At the r2SCAN+rVV10 level, CoNi4Si10 (R-3m) (+2% uniaxial strain along [0001]) shows a mean atomic volume of 12.9 Å³/atom.

At the B3LYP level, TiGeO$_4$ (Cmmm) ((001) biaxial strain, ε = +0.8%) shows a calculated minimum vertical band gap of 3.090 eV.

At the DFT-PBE level, Pb$_2$AsNbO$_6$ (Amm2) (remark: doubtful) shows a hole conductivity effective mass (directional harmonic mean) of 0.510 mₑ.

According to DFT-PBE, Ti$_{10}$Ge$_5$Si (Amm2) ((100) biaxial strain, ε = +3%) has a calculated band-gap energy of 0.00 eV.

At the WC level, Rb2Sn2H5Br (P4/mmm) (at 1 GPa) shows a mean atomic volume of 19.9 Å³/atom.

At the revPBE+D3(BJ) level, chalcopyrite silver gallium selenide (uniaxial [100] strain of +1.6%) shows a calculated minimum vertical band gap of 0.342 eV. When unstrained AgGaSe2 (chalcopyrite, I-42d) is measured, the band gap is 1.74 eV (direct).

According to DFT-PBE, LaScNb$_2$O$_8$ (I$\bar{4}$) (remark: doubtful) has an electron band mass of 2.09 mₑ.

At the DFT (r2SCAN) level, Zr$_2$MoRu$_3$Si$_3$ (Amm2) ((001) biaxial strain, ε = -0.75%) shows a lattice parameter a of 3.693 Å, a length of lattice vector b of 10.90 Å, a lattice constant c of 6.741 Å, a mass density of 8.152 g cm⁻³, a mean nearest-neighbor separation of 2.526 Å and a d$_{min}$(Si–first shell) of 2.379 Å.